First-principles data

- Ti₅CrMn₆ intermetallic (#71), cell parameters taken from V₅CrMn₆: PBEsol density of states within about 0.4 eV of the Fermi level 0.819 states/eV per atom
- AgAlSiTe₄ (#82), uniaxial [001] strain of +1.6%: PET-OMAD-S (machine-learned potential) volume 29.7 Å³ per atom
- Br₃LiNa₂O₃W (#146): r2SCAN (remark: doubtful) hole mass (harmonic mean over directions) 0.966 m_e
- C2H6Cl5SeTa (Cmc21): LDA (remark: doubtful: it includes the strain energy of another functional's geometry) formation energy -0.73 eV per atom
- GeSc₂Te₄ (#82), cell parameters taken from GeIn₂Te₄: TASK electron effective mass 0.84 electron masses
- Pt5Li4 (I4/mmm): PET-OMat-S (machine-learned potential) shear modulus (Hill average) 46.77 GPa, Young's modulus (Hill average) 123.1 GPa, elastic constant C11 151.7 GPa, elastic constant C12 72.61 GPa, elastic constant C13 98.73 GPa, elastic constant C33 177.3 GPa
- Ca2AgGe2 (C2/m): MACE-MPA-0 (machine-learned potential) formation energy -0.56 eV per atom
- Ti3Ni3Ge2Si (Imm2), on the lattice of Ti3Pt3Ge2Si: PBEsol hole mass (harmonic mean over directions) 0.900 m_e